GaMn4Zr5 (space group Pmmm, no. 47) / r2SCAN meta-GGA / main component Vzz of the EFG tensor at Ga -7.15 ×10²¹ V/m² / (Vxx − Vyy)/Vzz at the Ga site 0.63 / magnitude of the Ga quadrupole coupling constant 29.5 MHz / highest nuclear quadrupole resonance frequency of gallium 15.7 MHz
CuCo6Y12 (space group Im-3, no. 204) / r2SCAN meta-GGA / main component Vzz of the EFG tensor at Y -4.75 ×10²¹ V/m² / (Vxx − Vyy)/Vzz at the Y site 0.18 / main component Vzz of the EFG tensor at Co 5.30 ×10²¹ V/m² / (Vxx − Vyy)/Vzz at the Co site 0.78 / magnitude of the Co quadrupole coupling constant 53.8 MHz / highest nuclear quadrupole resonance frequency of cobalt 10.8 MHz
BiCdO2Cl (space group P21/m) / r2SCAN+rVV10 / main component Vzz of the EFG tensor at Cl 6.38 ×10²¹ V/m² / (Vxx − Vyy)/Vzz at the Cl site 0.04 / magnitude of the Cl quadrupole coupling constant 12.6 MHz / highest nuclear quadrupole resonance frequency of chlorine 6.31 MHz
AlCuHf (space group P-6m2, no. 187) / r2SCAN meta-GGA / main component Vzz of the EFG tensor at Cu 3.85 ×10²¹ V/m² / (Vxx − Vyy)/Vzz at the Cu site 0.00 / magnitude of the Cu quadrupole coupling constant 20.5 MHz / highest nuclear quadrupole resonance frequency of copper 10.2 MHz / main component Vzz of the EFG tensor at Al 2.45 ×10²¹ V/m² / (Vxx − Vyy)/Vzz at the Al site 0.00
SnPd2Ba (space group Pmmn, no. 59) / r2SCAN meta-GGA / main component Vzz of the EFG tensor at Ba -12.5 ×10²¹ V/m² / (Vxx − Vyy)/Vzz at the Ba site 0.03 / magnitude of the Ba quadrupole coupling constant 71.3 MHz / highest nuclear quadrupole resonance frequency of barium 35.7 MHz / main component Vzz of the EFG tensor at Pd 11.2 ×10²¹ V/m² / (Vxx − Vyy)/Vzz at the Pd site 0.02
Ti6CuGa2 (space group P-62m) / r2SCAN meta-GGA / main component Vzz of the EFG tensor at Cu 6.34 ×10²¹ V/m² / (Vxx − Vyy)/Vzz at the Cu site 0.00 / magnitude of the Cu quadrupole coupling constant 33.7 MHz / highest nuclear quadrupole resonance frequency of copper 16.9 MHz / main component Vzz of the EFG tensor at Ga 10.5 ×10²¹ V/m² / (Vxx − Vyy)/Vzz at the Ga site 0.00
Fe4CaBaO7 (space group Cc, no. 9) / r2SCAN+U / main component Vzz of the EFG tensor at Ba -11.1 ×10²¹ V/m² / (Vxx − Vyy)/Vzz at the Ba site 0.89 / magnitude of the Ba quadrupole coupling constant 63.6 MHz / highest nuclear quadrupole resonance frequency of barium 35.8 MHz / main component Vzz of the EFG tensor at Ca 1.63 ×10²¹ V/m² / (Vxx − Vyy)/Vzz at the Ca site 0.49
ZrTi2AgC (space group P4/mmm) / r2SCAN meta-GGA / main component Vzz of the EFG tensor at Zr -19.1 ×10²¹ V/m² / (Vxx − Vyy)/Vzz at the Zr site 0.00 / magnitude of the Zr quadrupole coupling constant 81.3 MHz / highest nuclear quadrupole resonance frequency of zirconium 24.4 MHz / main component Vzz of the EFG tensor at Ti -12.6 ×10²¹ V/m² / (Vxx − Vyy)/Vzz at the Ti site 0.00
AlB2-type uranium diboride / r2SCAN meta-GGA / main component Vzz of the EFG tensor at B 0.43 ×10²¹ V/m² / (Vxx − Vyy)/Vzz at the B site 0.00 / magnitude of the B quadrupole coupling constant 0.426 MHz / highest nuclear quadrupole resonance frequency of boron 0.213 MHz
Tb2Cs3Br9 (space group R-3c, no. 167) / r2SCAN+rVV10 / main component Vzz of the EFG tensor at Cs -1.71 ×10²¹ V/m² / (Vxx − Vyy)/Vzz at the Cs site 0.16 / magnitude of the Cs quadrupole coupling constant 0.142 MHz / highest nuclear quadrupole resonance frequency of cesium 0.030 MHz
La2MnRh3Ge4 (space group P-4m2) / r2SCAN meta-GGA / main component Vzz of the EFG tensor at La -5.07 ×10²¹ V/m² / (Vxx − Vyy)/Vzz at the La site 0.16 / magnitude of the La quadrupole coupling constant 25.3 MHz / highest nuclear quadrupole resonance frequency of lanthanum 5.40 MHz / main component Vzz of the EFG tensor at Mn 0.51 ×10²¹ V/m² / (Vxx − Vyy)/Vzz at the Mn site 0.14
Ca4Ru (space group Ibam) / r2SCAN+rVV10 / main component Vzz of the EFG tensor at Ru -11.2 ×10²¹ V/m² / (Vxx − Vyy)/Vzz at the Ru site 0.01 / magnitude of the Ru quadrupole coupling constant 124 MHz / highest nuclear quadrupole resonance frequency of ruthenium 37.3 MHz
Cs2WBr6 (space group Fm-3m) / r2SCAN+U+rVV10 / main component Vzz of the EFG tensor at Br 26.8 ×10²¹ V/m² / (Vxx − Vyy)/Vzz at the Br site 0.26 / magnitude of the Br quadrupole coupling constant 200 MHz / highest nuclear quadrupole resonance frequency of bromine 101 MHz
AlNiGe (space group P4/nmm, no. 129) / r2SCAN meta-GGA / main component Vzz of the EFG tensor at Ni 0.50 ×10²¹ V/m² / (Vxx − Vyy)/Vzz at the Ni site 0.00 / magnitude of the Ni quadrupole coupling constant 1.98 MHz / highest nuclear quadrupole resonance frequency of nickel 0.988 MHz / main component Vzz of the EFG tensor at Al -1.42 ×10²¹ V/m² / (Vxx − Vyy)/Vzz at the Al site 0.00
NiCaBaF6 (space group P-31c, no. 163) / r2SCAN+U / main component Vzz of the EFG tensor at F 5.18 ×10²¹ V/m² / (Vxx − Vyy)/Vzz at the F site 0.29
ordered Ta0.5Nb0.5Al (space group P4/mmm, no. 123) / r2SCAN meta-GGA / main component Vzz of the EFG tensor at Ta 15.7 ×10²¹ V/m² / (Vxx − Vyy)/Vzz at the Ta site 0.00 / magnitude of the Ta quadrupole coupling constant 1207 MHz / highest nuclear quadrupole resonance frequency of tantalum 259 MHz / main component Vzz of the EFG tensor at Nb 5.86 ×10²¹ V/m² / (Vxx − Vyy)/Vzz at the Nb site 0.00
ZnRh5B2 (space group Immm, no. 71) / r2SCAN meta-GGA / main component Vzz of the EFG tensor at Zn 2.72 ×10²¹ V/m² / (Vxx − Vyy)/Vzz at the Zn site 0.25 / magnitude of the Zn quadrupole coupling constant 8.02 MHz / highest nuclear quadrupole resonance frequency of zinc 2.38 MHz / main component Vzz of the EFG tensor at B -0.44 ×10²¹ V/m² / (Vxx − Vyy)/Vzz at the B site 0.14
MnInCl2F (space group P4/mmm) / r2SCAN+U / main component Vzz of the EFG tensor at Mn -7.00 ×10²¹ V/m² / (Vxx − Vyy)/Vzz at the Mn site 0.00 / magnitude of the Mn quadrupole coupling constant 55.9 MHz / highest nuclear quadrupole resonance frequency of manganese 16.8 MHz / main component Vzz of the EFG tensor at In -0.52 ×10²¹ V/m² / (Vxx − Vyy)/Vzz at the In site 0.00
Pd3LaS4 (space group Pm-3n, no. 223) / r2SCAN meta-GGA / main component Vzz of the EFG tensor at La 0.00 ×10²¹ V/m² / main component Vzz of the EFG tensor at S -13.4 ×10²¹ V/m² / (Vxx − Vyy)/Vzz at the S site 0.00 / magnitude of the S quadrupole coupling constant 22.4 MHz / highest nuclear quadrupole resonance frequency of sulfur 11.2 MHz
Cu2AgLiO2 (space group Ibam, no. 72) / r2SCAN meta-GGA / main component Vzz of the EFG tensor at Li -0.135 ×10²¹ V/m² / (Vxx − Vyy)/Vzz at the Li site 0.15 / magnitude of the Li quadrupole coupling constant 0.131 MHz / highest nuclear quadrupole resonance frequency of lithium 0.066 MHz / main component Vzz of the EFG tensor at Ag -12.8 ×10²¹ V/m² / (Vxx − Vyy)/Vzz at the Ag site 0.08
Cs3Gd2Br9 (space group R-3c) / r2SCAN+rVV10 / main component Vzz of the EFG tensor at Cs -1.87 ×10²¹ V/m² / (Vxx − Vyy)/Vzz at the Cs site 0.05 / magnitude of the Cs quadrupole coupling constant 0.155 MHz / highest nuclear quadrupole resonance frequency of cesium 0.033 MHz / main component Vzz of the EFG tensor at Gd 4.94 ×10²¹ V/m² / (Vxx − Vyy)/Vzz at the Gd site 0.00
SnAl3Pt4La2 (space group P-4m2, no. 115) / r2SCAN meta-GGA / main component Vzz of the EFG tensor at La 7.42 ×10²¹ V/m² / (Vxx − Vyy)/Vzz at the La site 0.27 / magnitude of the La quadrupole coupling constant 36.9 MHz / highest nuclear quadrupole resonance frequency of lanthanum 7.86 MHz / main component Vzz of the EFG tensor at Sn -5.73 ×10²¹ V/m² / (Vxx − Vyy)/Vzz at the Sn site 0.00
C10H8Cl2N2OSV (space group P-1, no. 2) / r2SCAN+rVV10 / main component Vzz of the EFG tensor at V 7.42 ×10²¹ V/m² / (Vxx − Vyy)/Vzz at the V site 0.05 / magnitude of the V quadrupole coupling constant 9.32 MHz / highest nuclear quadrupole resonance frequency of vanadium 2.00 MHz / main component Vzz of the EFG tensor at O -2.50 ×10²¹ V/m² / (Vxx − Vyy)/Vzz at the O site 0.33
ZrTl3K3O8 (space group R-3m, no. 166) / r2SCAN meta-GGA / main component Vzz of the EFG tensor at K -4.01 ×10²¹ V/m² / (Vxx − Vyy)/Vzz at the K site 0.58 / magnitude of the K quadrupole coupling constant 5.84 MHz / highest nuclear quadrupole resonance frequency of potassium 3.08 MHz / main component Vzz of the EFG tensor at Tl 14.4 ×10²¹ V/m² / (Vxx − Vyy)/Vzz at the Tl site 0.13
ZnAgKCl5 (space group C2/c, no. 15) / r2SCAN+rVV10 / main component Vzz of the EFG tensor at K 1.48 ×10²¹ V/m² / (Vxx − Vyy)/Vzz at the K site 0.66 / magnitude of the K quadrupole coupling constant 2.16 MHz / highest nuclear quadrupole resonance frequency of potassium 1.15 MHz / main component Vzz of the EFG tensor at Ag -9.11 ×10²¹ V/m² / (Vxx − Vyy)/Vzz at the Ag site 0.82
RbCe2P3O12 (space group R-3c, no. 167) / r2SCAN meta-GGA / main component Vzz of the EFG tensor at Rb -5.81 ×10²¹ V/m² / (Vxx − Vyy)/Vzz at the Rb site 0.00 / magnitude of the Rb quadrupole coupling constant 18.7 MHz / highest nuclear quadrupole resonance frequency of rubidium 9.37 MHz / main component Vzz of the EFG tensor at Ce -6.13 ×10²¹ V/m² / (Vxx − Vyy)/Vzz at the Ce site 0.00
BaNaBSe3 (space group C2/m, no. 12) / r2SCAN+rVV10 / main component Vzz of the EFG tensor at Ba 2.92 ×10²¹ V/m² / (Vxx − Vyy)/Vzz at the Ba site 0.19 / magnitude of the Ba quadrupole coupling constant 16.6 MHz / highest nuclear quadrupole resonance frequency of barium 8.37 MHz / main component Vzz of the EFG tensor at B 2.23 ×10²¹ V/m² / (Vxx − Vyy)/Vzz at the B site 0.03
Ba2ZnGe2O7 (space group P-421m) / r2SCAN meta-GGA / main component Vzz of the EFG tensor at Ba -8.50 ×10²¹ V/m² / (Vxx − Vyy)/Vzz at the Ba site 0.61 / magnitude of the Ba quadrupole coupling constant 48.5 MHz / highest nuclear quadrupole resonance frequency of barium 25.7 MHz / main component Vzz of the EFG tensor at Zn 4.37 ×10²¹ V/m² / (Vxx − Vyy)/Vzz at the Zn site 0.00
In2RuHf6 (space group P-62m, no. 189) / r2SCAN meta-GGA / main component Vzz of the EFG tensor at Ru 18.0 ×10²¹ V/m² / (Vxx − Vyy)/Vzz at the Ru site 0.00 / magnitude of the Ru quadrupole coupling constant 200 MHz / highest nuclear quadrupole resonance frequency of ruthenium 59.9 MHz / main component Vzz of the EFG tensor at In 16.4 ×10²¹ V/m² / (Vxx − Vyy)/Vzz at the In site 0.00
HgBiTlCl6 (space group P-31c, no. 163) / r2SCAN+rVV10 / main component Vzz of the EFG tensor at Cl -9.58 ×10²¹ V/m² / (Vxx − Vyy)/Vzz at the Cl site 0.35 / magnitude of the Cl quadrupole coupling constant 18.9 MHz / highest nuclear quadrupole resonance frequency of chlorine 9.66 MHz
WLiP2O7 (space group P21, no. 4) / r2SCAN+U / main component Vzz of the EFG tensor at Li 0.139 ×10²¹ V/m² / (Vxx − Vyy)/Vzz at the Li site 0.89 / magnitude of the Li quadrupole coupling constant 0.134 MHz / highest nuclear quadrupole resonance frequency of lithium 0.076 MHz / main component Vzz of the EFG tensor at W 4.66 ×10²¹ V/m² / (Vxx − Vyy)/Vzz at the W site 0.84
LaRbF4 (space group P4/mmm, no. 123) / r2SCAN meta-GGA / main component Vzz of the EFG tensor at Rb -7.48 ×10²¹ V/m² / (Vxx − Vyy)/Vzz at the Rb site 0.00 / magnitude of the Rb quadrupole coupling constant 24.2 MHz / highest nuclear quadrupole resonance frequency of rubidium 12.1 MHz / main component Vzz of the EFG tensor at La 6.86 ×10²¹ V/m² / (Vxx − Vyy)/Vzz at the La site 0.00